First-principles data

## (001)-oriented CrB-type NiB surface, 10.4 Å film
DFT-PBE results
work function φ: 5.21 eV

## (100)-oriented Al2CuPt surface [P21], 9.5 Å film
DFT-PBEsol results
work function φ: 4.64 eV

## (100)-oriented MoW2Si6 surface [C2/m], 17.6 Å film
DFT-PBEsol results
work function φ: 4.82 eV

## (11-20)-oriented ZrHf2CN surface [R3m], 6.5 Å film
DFT-r2SCAN results
work function φ: 3.39 eV